{"compound": "V2LaSi2C", "space_group": "P4/mmm", "method": "OFR2", "mean density of states in a window of roughly ±0.4 eV centred on E_F [states/eV per atom]": 0.652}